DFT results

Within HSE06, near-interface C adatom dangling bond over second-layer C, 3 × Si back bonds, SiO2 on polar 4H-SiC (0.5 Å into the amorphous SiO2 from interface 1, the Si face, (0001), of 4H-SiC against SiO2, total charge 0, reaction: among the atoms of C• + H2O, a step that breaks Si-C and O-H and forms C-H) (remark: one path at one site in one model; the start is hardly a minimum; not checked against measurements) is found to have an initial-state energy relative to the isolated neutral dangling bond and gas-phase H2O of 0.15 eV.